{"compound": "the reaction Al(acac)(CH3)* → Al(acac)* + CH3* on Ru(0001)", "system": "acac: acetylacetonate", "method": "rev-vdW-DF2", "remark": "this method puts whole depositions too far uphill", "reaction energy (each species adsorbed separately) [eV]": 0.16}
{"compound": "dissociation of adsorbed CH₃C(CH₃)OH into adsorbed CH₃C(CH₂)OH and H on Mo(110)", "method": "optB88-vdW//rev-vdW-DF2", "remark": "not checked against measurements", "reaction energy (each species adsorbed separately) [eV]": -0.73}